Simulation summary

PBEsol Born charges gives the cell's unreacted Si-H bonds (7, held in place) around the step Si-H* + HfCl4 → Si-Cl* + HfHCl3 on dimerized Si(100) slab (2×1 reconstruction, one terminal H per dimer atom) (1.2 nm² per periodic cell) (remark: not checked against measurements; rough, from few k-points) a summed infrared intensity of their stretches (before the step, field normal to the surface) of 95 km/mol.
PBEsol Born charges predicts that the cell's unreacted O-H bonds (5, held in place) around the step O-H* + SiH2I2 → O-SiH2I* + HI on α-cristobalite SiO2(101) with 4.9 single silanols per nm² (1.6 nm² cell) (remark: not checked against measurements; rough, from few k-points) has a summed infrared intensity of their stretches (before the step, field normal to the surface) of 34 km/mol.